DFT results

## Co3Ni3Sb2 (space group P4mm), -0.5% uniaxial strain along [100]
PBEsol results
unit-cell edge length c: 7.328 angstrom
mass per unit volume: 10.11 g/cm3
nearest-neighbor distance averaged over all atoms: 2.571 angstrom
d$_{min}$(Co–first shell): 2.560 angstrom
longest Co bond length in the first coordination shell: 2.601 angstrom
average strain perpendicular to the loading direction: 0.165 %

## ordered Cd$_{0.5}$Zn$_{0.5}$S (space group P3m1, #156), +4.5% biaxial strain in the (0001) plane
PBE results
cell length a: 4.189 angstrom
unit-cell edge length c: 12.86 angstrom
mass per unit volume: 4.111 g/cm3
nearest-neighbor distance averaged over all atoms: 2.453 angstrom
d$_{min}$(S–first shell): 2.354 angstrom
longest S bond length in the first coordination shell: 2.572 angstrom

## Nb$_{2}$Ta$_{2}$HfC$_{5}$ (space group R-3m, #166), -1.5% biaxial strain in the (0001) plane
PBE results
strain perpendicular to the (0001) plane: 1.014 %

## Si$_{4}$C$_{3}$Ge (space group Cm, #8), -1.5% uniaxial strain along [100]
MACE-MPA-0 (machine-learned potential) results
cell volume per atom: 12.8 Å³ per atom

## Ni$_{2}$CaSi$_{2}$ (space group I4/mmm, #139), at 6 GPa
LDA results
cell volume per atom: 13.8 Å³ per atom

## Cd$_{2}$Au$_{3}$ (space group C2/m, #12), +1% uniaxial strain along [010], other dimensions held
PBE results
computed band-gap energy: 0.00 eV

## Ti$_{2}$YLaO$_{6}$ (space group P4/mmm, #123), on the lattice of LaYAl2O6
PBE results
nearest-neighbor distance averaged over all atoms: 2.034 angstrom
average nearest-neighbor distance at the 6-coordinate Ti site: 1.882 angstrom

## PbCsBr$_{3}$ (space group Amm2, #38)
SCAN results
computed lowest direct bandgap: 2.021 eV